{"compound": "purple plague", "space_group": "Fm-3m", "system": "hafnium at the gold position", "method": "RPBE on r2SCAN geometries", "remark": "not checked against measurements", "solution energy (against bulk Hf and bulk Au) [eV]": 3.52}
{"compound": "In-Ga-Zn oxide (amorphous, 5:1:6 metal atomic ratio)", "system": "In atom (with a share of the trapped electrons; neighbours O at 2.07, 2.17 and 2.18 Å; nearest metal In at 2.89 Å; 1.57 Å from the defect) at an O vacancy with one H 2.6 Å away (charge -1; as H on metal; the missing O was bonded to 2 In and 2 Zn; the metals nearest to the vacant site are In at 1.6 Å, In at 1.9 Å, Zn at 2.6 Å, Zn at 2.7 Å and Zn at 2.9 Å)", "method": "LAK ΔSCF on r2SCAN geometries", "remark": "not checked against measurements; a learned potential made the glass; it may ionize in a larger cell; metals trap two of the electrons, and in HSE06 such forms are almost never as stable as charge +1; without the cell's charged background, about 0.2 eV higher per unit of positive charge", "core-level In 3d binding-energy shift (relative to its element's mean in the defect-free film) [eV]": -0.66}
{"compound": "B diffusion along the coincidence interface of Rh(111) with Ti(0001)", "system": "matched at 16:13 surface cells, rotated by 13.9°, Ti strained by 1.6% and 1.6%", "method": "PBEsol", "remark": "the same calculation in r2SCAN missed its lab check; an idealized interface; metastable, as the host can rebuild around the defect", "energy of the substitutional B above the most stable state of B there [eV]": 1.33}
{"compound": "clean Mo(110)", "system": "ordered monolayer of the sulfonic acid C6H6O3S (R-SO3H → RSO3* + ½ H2, R = phenyl), 4.77 molecules per square nanometre, with 2 in the computational cell", "method": "rev-vdW-DF2", "remark": "this kind of calculation missed its lab check", "monolayer thickness (from the uncoated surface's top atom to the molecules', not counting H) [Å]": 7.2}
{"compound": "ferroelectric orthorhombic (Pca2_1) Hf0.5Zr0.5O2(111) sandwiched between short-circuited Pt(111) electrodes", "system": "6 cation planes thick, ordered alloy, fcc Pt strained to fit the film, abrupt single-domain model, polarization counted from cubic fluorite, with 1/2 N added for each outermost cation at its top interface, polarized away from the top interface", "method": "PBEsol with a finer k-mesh on r2SCAN+rVV10 geometries", "remark": "not checked against measurements; an electrode reconstructed; an electrode reconstructed in the reference capacitor; includes any change in the interface's reconstruction", "energy change from the stoichiometric interface (relative to N2 at 0 K, uncorrected) [eV per N added]": 0.81}
{"compound": "ordered GeSe0.75S0.25", "space_group": "P-1", "system": "yttrium at the germanium position, chemically ordered alloy, 2i lattice site, coordination shell of 1 S and 2 Se with mean radius 2.53 Å", "method": "r2SCAN+rVV10 with HSE06 band edges", "remark": "a further charge may be stable; this method missed its lab check", "highest stable charge [e]": 1, "lowest stable charge [e]": 0.00}
{"compound": "amorphous InGaZnO4 surface model (OH coverage = 6.9 nm⁻²)", "system": "band of the Si-H stretch of SiH2 bonded to N and O (the higher in wavenumber of 2 such; one mode per cell) at the reacting site before the step O-H* + O-SiH2(NEt2)* → (O)2SiH2* + HNEt2 (earlier: SiH2(NEt2)2 binds at O-H and loses NEt2 as HNEt2), slab model with a cell area of 1.2 nm²", "method": "PBEsol", "remark": "not checked against measurements; one small patch, and a learned potential made the glass", "infrared intensity (per cell, field normal to the surface) [km/mol]": 1.0}
{"compound": "am-Al2O3 with a surface OH concentration of 7.2 per nm²", "system": "surface Al atom (bonded to 5 O, and to N of the adsorbate; 1.8 Å below the adsorbate-free surface's top heavy atom) beside intact adsorbed W(NtBu)2(NMe2)2, adsorption density 0.45 nm⁻²", "method": "PBEsol ΔSCF on r2SCAN+rVV10 geometries", "remark": "its lab check passed, but had no case like this; one small patch, and a learned potential made the glass; the surface is metastable, as it has a lower form; its calibration, in a metal, may not carry over; at best metastable, as a reacted form is lower", "core-level Al 2p3/2 binding energy (from the vacuum level of the adsorbate-free surface, calibrated to one measured line) [eV]": 79.14}
{"compound": "interstitial Ir atom in organosilicate glass (SiCOH) with one methyl per three Si atoms", "system": "mean over the most stable site of each cell", "method": "DD-PBE0 on r2SCAN geometries", "remark": "not checked against measurements; the glass is a bond-switching model", "transition level above valence band (+1/0) [eV]": 4.79, "transition level above valence band (0/-1) [eV]": 6.55}
{"compound": "TiN(001)–amorphous ZrO2–TiN(001) junction with O added at an areal density of 5.2 nm⁻²", "system": "added O atom (bonded to 5 Ti at 2.10 to 2.22 Å; 2.3 Å into the electrode from the electrode's outer plane) at interstitial O (2.3 Å into the electrode from the electrode's outer plane) in a stack", "method": "PBEsol ΔSCF on r2SCAN geometries", "remark": "atoms' shifts narrowly missed their lab check; one small model of the interface; includes a wider rearrangement of the stack; atoms move off their sites", "core-level O 1s binding energy (from the Fermi level, calibrated to one measured line) [eV]": 531.00}
{"compound": "H elimination from adsorbed SiH3Cl to adsorbed SiH2Cl on Si-terminated PtSi(011) (lattice axes b < a < c) carrying 6.3 Cl/nm²", "system": "periodic surface cell of 1.58 square nanometres", "method": "harmonic transition-state theory on RPBE//rev-vdW-DF2", "remark": "the surface itself rearranges", "log10 of the backward rate constant in s⁻¹ (300 °C, per site at unit coverages)": 5.8}
{"compound": "rs-CaO (16-f.u. supercell, 4 Ca replaced with Be)", "system": "disorder modeled by one quasirandom supercell at zero stress", "method": "HSE06 on r2SCAN+rVV10 geometries", "remark": "not checked against measurements", "energy relative to 0.75 rock-salt CaO + 0.25 wurtzite BeO [meV per formula unit]": 275.4}
{"compound": "α-cristobalite SiO2(101) slab with 4.9 single Si–OH groups per square nanometer of surface", "system": "reaction Mg-O-H* + Ti(OMe)4 → Mg-O-Ti(OMe)3* + MeOH (next cycle's ligand exchange; following O-H* + MgCp2 → O-Mg(C5H5)* + CpH and then O-Mg(C5H5)* + H2O → O-Mg(OH)* + CpH; the grafted Mg is bonded to two O and one OH of the surface), computational cell spanning 1.63 nm^2", "method": "HSE06-D3(BJ)//r2SCAN+rVV10 with a ωB97M-V cluster correction", "remark": "not checked against measurements; the starting surface has a lower form", "adsorption energy before reaction (negative if bound) [eV]": -2.10, "reaction energy (from the separated reactants to the separated products) [eV]": -0.91, "reaction energy (from the separated reactants to the adsorbed products, before desorption) [eV]": -1.75, "desorption energy of the gaseous product [eV]": 0.84}
{"compound": "a 2-atom Mg cluster on Al(111)", "system": "lowest form found, unreacted with the surface", "method": "RPBE", "remark": "the same calculation in r2SCAN+rVV10 missed its lab check", "binding energy per atom against isolated adatoms (positive if bound) [eV]": 0.14, "energy to detach one atom as an isolated adatom [eV]": 0.28, "energy per atom relative to the bulk metal [eV]": 0.39, "binding energy per atom against free atoms (positive if bound) [eV]": 0.95}
{"compound": "In-Ga-Zn oxide (amorphous, 10:1:1 metal atomic ratio)", "system": "In atom (bonded to 5 O; to 6 O without the defect; 3.40 Å from the defect) at interstitial H (charge -1; as H on metal; nearest metals In at 1.8 Å, In at 2.6 Å, In at 2.9 Å, In at 3.0 Å and In at 3.1 Å)", "method": "LAK on r2SCAN geometries", "remark": "such values missed their lab check, which had only other elements; a learned potential made the glass; the structure isn't a minimum in HSE06; usually not the lowest form at this charge", "quadrupole coupling C_Q of ¹¹⁵In [MHz]": -196}
{"compound": "(Ba, Ta)-codoped t-ZrO2 (P42/nmc) with dopants on 6.25% and 12.5% of cation sites, respectively", "system": "fully relaxed Zr26Ta4Ba2O64 supercell, one special quasi-random structure", "method": "HSE06 on r2SCAN+rVV10 geometries", "remark": "the same calculation in r2SCAN+rVV10 missed its lab check; the tetragonal cell is distorted, and is tetragonal only on average", "energy relative to the polar Pca21 phase [meV per formula unit]": -19.5}
{"compound": "aqueous cleavage of the Si-O bond of the silicon oxynitride cluster model Si(NH2)(OH)2-OSiH3 by HF2⁻ with NH4⁺", "system": "microsolvated by 3 additional H2O, c(preassociated etchant) = 1 mol/L, associative path", "method": "ωB97M-V/SMD//B3LYP-D4", "remark": "this method missed its lab check", "Gibbs energy of the reactant complex relative to the separated reactants (25 °C) [kJ/mol]": 9.6, "Gibbs energy of the first transition state relative to the separated reactants (Si-F forms, 25 °C) [kJ/mol]": 19.6, "Gibbs energy of the first intermediate relative to the separated reactants (adduct, 25 °C) [kJ/mol]": -32.0, "Gibbs energy of the second transition state relative to the separated reactants (Si-F forms, 25 °C) [kJ/mol]": 14.1, "Gibbs energy of the second intermediate relative to the separated reactants (adduct, 25 °C) [kJ/mol]": -30.0, "Gibbs energy of the third transition state relative to the separated reactants (Si-O breaks, 25 °C) [kJ/mol]": 25.5}
{"compound": "unsupported (101) nanosheet comprising 6 cationic layers of t-ZrO2 (P42/nmc)", "system": "indices based on a 3.6 × 3.6 × 5.2 Å unit cell, no adsorbates, 1 Ba_Zr + 1 V_O per 45 Å² cell, dopants at the slab center", "method": "r2SCAN+rVV10", "remark": "not checked against measurements; includes the doped film's leaving its phase", "mean effective coordination number of Ba": 8.2, "mean bond length of Ba [Å]": 2.615, "mean Bader charge of Ba [e]": 1.54, "shortest distance from Ba to O vacancy [Å]": 1.86, "mean change in the bond vectors far from the dopants [Å]": 0.25}
{"compound": "the reaction Al(N(CH3)2)3* → Al(N(CH3)2)2* + N(CH3)2* on Al-terminated RuAl(100) precovered with 11.2 F per nm²", "system": "1.61 nm² cell", "method": "r2SCAN+rVV10//rev-vdW-DF2", "remark": "the same calculation in rev-vdW-DF2 missed its lab check on clean surfaces' barriers; the barrier may be too high, as the path starts above the reactants' lowest state; the layer rearranges into a higher form than its reference, and a lower one may exist; the search may have missed a lower arrangement of the layer; it binds differently on the clean surface", "energy of the transition state less that on the clean surface, both relative to the gas [eV]": 0.13}
{"compound": "β-Si3N4(0001) with 6.0 NH2 and 6.0 NH per nm²", "system": "Hf atom (in a molecule with no bond to the surface; bonded to 4 N) of intact adsorbed Hf(NEt2)4, coverage 0.67 per nm²", "method": "r2SCAN ΔSCF on r2SCAN+rVV10 geometries", "remark": "not checked against measurements; less sure for a transition metal in a compound", "core-level Hf 4f7/2 binding-energy shift (relative to Hf bonded to 4 N in gaseous Hf(NEt2)4) [eV]": -0.58, "initial-state part of the Hf 4f7/2 shift (relative to Hf bonded to 4 N in gaseous Hf(NEt2)4) [eV]": 0.11, "final-state (screening) part of the Hf 4f7/2 shift (relative to Hf bonded to 4 N in gaseous Hf(NEt2)4) [eV]": -0.69}
{"compound": "dissociation Si3H8* → SiH3SiH2SiH2* + H* on the mixed Ru/Si-terminated RuSi(110) surface (CsCl structure) precovered with 3.1 PF3 per nm²", "system": "periodic surface cell of 0.97 square nanometres", "method": "optB88-vdW//rev-vdW-DF2", "remark": "not checked against measurements; an adsorbate has partly split; it may split as it lands", "reaction energy (each species adsorbed separately) [eV]": -0.07}
{"compound": "bcc Fe", "space_group": "Im-3m", "system": "Mg on Fe's site", "method": "RPBE", "remark": "this method missed its lab check", "isotropic principal value of the elastic dipole (positive if it expands the crystal) [eV]": 7.5}
{"compound": "the aqueous cleavage of the Si-N bond of Si(NHSiH3)2F-NHSiH3 (a cluster model of silicon nitride) by acid hydrolysis with H3O⁺", "system": "3 further explicit waters, etchant at 1 mol/L, associative path", "method": "DLPNO-CCSD(T)/CBS//B3LYP-D4 plus ωB97M-V/SMD solvation", "remark": "this method missed its lab check", "Gibbs energy of the third intermediate relative to the separated reactants (adduct, 25 °C) [kJ/mol]": 36.2, "Gibbs energy of the fourth intermediate relative to the separated reactants (adduct, 25 °C) [kJ/mol]": 7.4}
{"compound": "entrance-channel complex of the gas-phase WCl5 + SiH3OH → W(OSiH3)Cl4 + HCl reaction", "system": "doublet; second reactant: a molecular model of a lone silanol, in its smallest model; surface modeled: silica", "method": "ωB97X-D3(BJ)", "W-Cl distance (bond that the reaction breaks) [Å]": 2.32, "W-Cl Mayer bond order (bond that the reaction breaks)": 1.04, "H-O distance (bond that the reaction breaks) [Å]": 0.97, "H-O Mayer bond order (bond that the reaction breaks)": 0.90, "W-O distance (bond that the reaction forms) [Å]": 2.19, "W-O Mayer bond order (bond that the reaction forms)": 0.38}